DFT results

Pb2SiO4 (I4/mmm); WC (remark: doubtful: the cell is unstable against strain in DFT); Hill Young's modulus E_H 76.63 GPa; VRH Poisson's ratio 0.374
Ba2ScBiO6 (R-3); DFT-PBEsol (remark: doubtful: the cell is unstable against strain in DFT); Hill Young's modulus E_H 165.4 GPa; VRH Poisson's ratio 0.284; polycrystalline longitudinal sound velocity 5.555 km/s; polycrystalline transverse sound velocity 3.052 km/s; Debye characteristic temperature from elastic data 410.8 K